Simulation summary

Within a model fitted to full electron-phonon transport (PBEsol, on bands fitted to HSE06's, with spin-orbit coupling), AgScSe2 [P-3m1] (carriers: holes) is found to have a peak directionally averaged thermoelectric power factor for holes, predicted by a model fit to full matrix elements of 4.0 μW/(cm K²).
Within r2SCAN, Bi₃Ir₈Sb₅Se₆S₂ [R3] is found to have a computed lowest direct bandgap of 1.49 eV.
Within r2SCAN, Sr₃MoO₆ [P2₁/c] is found to have a crystal density of 5.21 g/cc, an energy relative to competing phases of 12 meV atom⁻¹ and an atomization energy per atom of 5.67 eV per atom.
8H-SiC [P63mc] was studied in r2SCAN, where its low-frequency dielectric constant equals 9.9. Experimentally, SiC (3C and 6H) has a static permittivity of 9.7.
Ir₄Pd₄Ge [I4/mmm] was studied in r2SCAN, where its net spin moment equals 0.00 μ_B/atom.
Within r2SCAN, Na₂InIrS₄ [P2/m] is found to have a crystal density of 5.16 g/cc and an atomization energy per atom of 3.90 eV per atom.
Within r2SCAN, BeGaB [F4̄3m] is found to have an enthalpy of formation of 0.15 eV per atom.
Within r2SCAN, the (100) face of RuP₄ (ruthenium tetraphosphide) [P4₁2₁2] is found to have a surface formation energy of 1.43 J/m².